Computed values

r2SCAN with HSE06 band edges run on amorphous SiO2 with an AlNb metal gate (remark: a learned potential made the glass; doubtful) finished: p-type Schottky barrier = 5.241 eV
r2SCAN+rVV10 run on tetragonal Cu2ZnSiTe4(001)/PbFCl-type LaSF(001) finished: ideal work of separation = 0.91 J/m², minimum distance across the interface d_min = 2.41 Å, interface dipole barrier = -0.24 eV
HSE06 + spin-orbit coupling run on InAs/Al0.125Ga0.875Sb heterojunction, strained to GaSb (001) finished: electron barrier from the first layer into the second layer = 0.971 eV, hole barrier from the first layer into the second layer = -0.517 eV, computed band gap Eg of the first layer = 0.263 eV, computed band gap Eg of the second layer = 0.716 eV
r2SCAN+rVV10 with HSE06 band edges run on rhombohedral BiFeO3(11-20) on a trigonal BaMg2Sb2(10-11) substrate finished: hole barrier from the film into the substrate = -2.52 eV, electron barrier from the substrate into the film = -0.31 eV
r2SCAN+rVV10 run on L12 ThRh3(110)/cubic TiNiSn(110) finished: minimum distance across the interface d_min = 2.34 Å, interface dipole barrier = -0.24 eV
DFT-r2SCAN run on largely disordered BeZr on amorphous ZrO2 with 4.5 O/nm² between them (remark: a learned potential made the glass; this method failed its lab check) finished: Φm,eff = 3.543 eV
DFT-r2SCAN run on NbGa3/GaP(001) Schottky junction finished: γ_int = 0.89 J/m²
r2SCAN+rVV10 run on monoclinic TaAs2(20-1)/chalcopyrite MgGeAs2(110) (remark: this method failed a lab check: work of separation) finished: ideal work of separation = 1.42 J/m²
HSE06 + spin-orbit coupling run on In0.4375Al0.5625P/In0.3125Al0.6875P heterojunction, strained to GaAs (001) finished: electron barrier from the first layer into the second layer = -0.086 eV, hole barrier from the first layer into the second layer = -0.004 eV, computed band gap Eg of the first layer = 2.177 eV, computed band gap Eg of the second layer = 2.087 eV
r2SCAN+rVV10 with HSE06 band edges run on P-4m2 AlGaAs2(112) [zincblende (110)] on P-4m2 InGaP2(112) [zincblende (110)], fit 2 (remark: not checked against measurements) finished: hole barrier from the film into the substrate = 0.15 eV, electron barrier from the substrate into the film = 0.11 eV
r2SCAN+rVV10 with HSE06 band edges run on orthorhombic Sb2Se3(100) on a cubic MgAl2O4(110) substrate finished: hole barrier from the film into the substrate = 2.24 eV, electron barrier from the substrate into the film = -3.69 eV
r2SCAN with HSE06 band edges run on GaMg on amorphous SiO2 (remark: a learned potential made the glass; doubtful) finished: p-type Schottky barrier = 5.579 eV